Simulation summary

With DD-PBE0 on HSE06 geometries, we obtain for the oxygen–germanium complex (O_i–Ge_Ga) in monoclinic Ga2O3 (charge 0, spin 1/2, on the Ga site with 4 O at a mean 1.84 Å, about C1 symmetry, nucleus: O with 3 Ga at 1.86 to 1.95 Å and 1 O at 2.00 Å, 2.0 Å from the atom with the most spin) (remark: this charge is never the stable one) an isotropic ¹⁷O hyperfine coupling a of -85.6 MHz, an axial ¹⁷O hyperfine coupling b (A∥ = a + 2b) of -55.8 MHz, a quadrupole coupling eQVzz/h of ¹⁷O of -1.18 MHz and a net spin on the atom (in its Voronoi cell) of 0.323 electrons.
With r2SCAN on HSE06 geometries, we obtain for a gold-for-indium substitution (Au_In) in c-In2O3 (charge +1, spin 1/2, on the In site with 6 O at a mean 2.18 Å, about Ci symmetry, nucleus: In with 6 O at 2.12 to 2.27 Å, 3.38 Å from the atom with the most spin, mean of 2 alike) (remark: this charge is never the stable one; the isotropic part lacks core polarization) an isotropic ¹¹⁵In hyperfine coupling a of -47.2 MHz and an axial ¹¹⁵In hyperfine coupling b (A∥ = a + 2b) of 1.21 MHz.
With r2SCAN+rVV10 with HSE06 band edges, we obtain for an arsenic-for-lead substitution (As_Pb) in galena (PbS) (Fm-3m) (chemical potentials referenced to the elemental phases) (remark: not checked against measurements) a formation energy with Fermi level in mid gap of 1.67 eV and a most stable charge with Fermi level in mid gap of 1 e.
Calculations on the reaction C2H5* + H* → C2H6(g) (recombinative desorption) at two bonded surface atoms (In-C2H5 and Sb-H) on otherwise clean InSb(110) surface (periodic surface cell, 1.80 nm²) with transition-state theory on RPBE//r2SCAN+rVV10 (remark: r2SCAN+rVV10 missed its lab check on barriers) yield a log10 of the rate constant of crossing the barrier in s⁻¹ (300 °C) of 2.5, a log10 of the rate constant of crossing the barrier in s⁻¹ (400 °C) of 4.0 and a log10 of the rate constant of crossing the barrier in s⁻¹ (500 °C) of 5.2.
With rev-vdW-DF2, we obtain for HCl(ad) → Cl(ad) + H(ad) on the Si-terminated NbSi2(10-12) slab pre-dosed with 13.7 F per nm² (cell cross-section 1.53 nm^2) (remark: this method missed its lab check on clean surfaces' barriers; the surface itself rearranges; the layer rearranges into a higher form than its reference, and a lower one may exist; may include a further rebuilding of the surface) an activation barrier from the adsorbed reactant of 0.40 eV and a reverse activation barrier from the separately adsorbed products of 1.29 eV.
With r2SCAN+rVV10//rev-vdW-DF2, we obtain for HCl(ad) → Cl(ad) + H(ad) on the Si-terminated Mo3Si(110) slab pre-dosed with 11.8 N per nm² (cell cross-section 1.35 nm^2) (remark: the same calculation in rev-vdW-DF2 missed its lab check on clean surfaces' barriers; the layer has a lower arrangement that the search missed; the surface itself rearranges; counts from the reactant's rearranged layer; the top may be too high, as its layer is in a higher form than the reactant's; may include a further rebuilding of the surface; the barrier may be far too high, as the top wasn't joined to the reactant; any barrier to entering the layer is left out; no saddle, as the path falls straight to the products) an energy of the proposed path's top relative to the gas-phase reactant of 0.14 eV.
With DFT (r2SCAN), we obtain for a Si dangling bond (backed by two Si and one Ge, a model of the Pb1 centre) with added F near the interface of SiO2 on Si0.75Ge0.25(001) pseudomorphic to Si (1.0 Å from interface 1 on the Si0.75Ge0.25 side) (remark: one site in one model; the site was built around H, so may be tight; a lower structure may be missing; not checked against measurements) a passivation reaction energy (negative if exothermic) exchanging atoms with F2 molecules (Fermi level at mid-gap of Si0.75Ge0.25) of -4.66 eV and a passivation reaction energy (negative if exothermic) from HF, releasing 1/2 H2 (Fermi level at mid-gap of Si0.75Ge0.25) of -1.84 eV.
Calculations on Bi on Si's site in HfSiO4 (I41/amd) with DFT (r2SCAN) yield a distance from the Bi atom to its nearest neighbour, O (charge +1) of 1.94 Å, a displacement of the Bi atom from the lattice site (charge +1) of 0.29 Å, a distance from the Bi atom to its nearest neighbour, O (charge 0) of 2.02 Å, a displacement of the Bi atom from the lattice site (charge 0) of 0.51 Å, a distance from the Bi atom to its nearest neighbour, O (charge -1) of 2.11 Å and a displacement of the Bi atom from the lattice site (charge -1) of 0.63 Å.
Calculations on vacancy-mediated calcium diffusion in TiC (Fm-3m) (Ti-site species + V_Ti pair, chemical-potential range cut off by elemental precipitation or spontaneous vacancies, stability against other compounds not imposed) with RPBE on r2SCAN geometries (remark: the same calculation in r2SCAN missed its lab check; an upper bound; a lower path may be missing; diffusion in real samples may be far faster) yield an activation energy of diffusion with equilibrium vacancies (Ti-rich) of 6.69 eV and an activation energy of diffusion with equilibrium vacancies (C-rich) of 6.19 eV.
Calculations on a gallium-for-phosphorus substitution (Ga_P) in InP (charge +3, spin 1/2, about Cs symmetry, nucleus: In with 3 P at 2.51 to 2.56 Å and 1 Ga at 2.78 Å, 2.78 Å from the atom with the most spin, mean of 2 alike) with PBEsol on HSE06 geometries (remark: this charge is never the stable one) yield a net spin on the atom (in its Voronoi cell) of 0.121 electrons.
Calculations on an N atom (in C8H25N4Sn; bonded to 2 C and Sn; one of 2 alike) of reacted Sn(NMe2)4 (turned into C8H25N4Sn (with H from the slab, on Hf and O)) on hydroxylated monoclinic HfO2(-111) slab carrying 2.3 terminal OH groups, 2.3 bridging OH groups and 2.3 H2O molecules per square nanometer of surface (surface coverage 0.76 nm⁻²) with PBEsol ΔSCF on r2SCAN+rVV10 geometries (remark: not checked against measurements; other products may be lower) yield a core-level N 1s binding-energy shift (relative to N bonded to 2 C and Sn in gaseous Sn(NMe2)4) of -0.90 eV.
Calculations on an O atom (bonded to 2 Al at 1.70 to 1.71 Å with an angle of 137°; 6.1 Å from the defect's centre; 3.6 Å into the amorphous Al2O3 from the other interface) at an O vacancy (charge 0; 6.7 Å into the amorphous Al2O3 from the interface) in a stack of Al2O3/Si(001) interface with HSE06 ΔSCF (remark: atoms' shifts narrowly missed their lab check; one small model of the interface; includes a wider rearrangement of the stack) yield a core-level O 1s binding-energy shift (relative to the same atom without the defect) of -0.14 eV.